Calculated properties

crystal & symmetry & functional & remark & formation energy referenced to the C2/m phases of Pb$_{2}$SO$_{5}$ and Ba$_{2}$SO$_{5}$ [meV/atom] \\
\hline
PbBaSO$_{5}$ & #8 & PW91 & - & -39.59 \\
Ba3PbS2O10 & Cm & PBEsol & doubtful: it includes the strain energy of another functional's geometry & -45.48 \\